DFT results

compound; system; functional; breaking Ru-C bond distance at the TS [Å]; magnitude of the imaginary frequency at the transition state in the rigid-slab approximation [cm^-1]; net QTAIM charge on the adsorbate in the transition state [e]; zero-point energy correction to the forward activation energy [eV]
reaction Ru(acac)2(CO)2* → Ru(acac)2(CO)* + CO* on Al-terminated RuAl(100) precovered with 4.3 C2H5 per nm²; 1.61 nm² cell, acac: acetylacetonate; rev-vdW-DF2; 2.53; 172; -3.26; -0.07